Calculated properties

gaseous Mg(iPr)2⁻, doublet, anion of: diisopropylmagnesium by ωB97X-D3(BJ) → zero-point energy 4.962 eV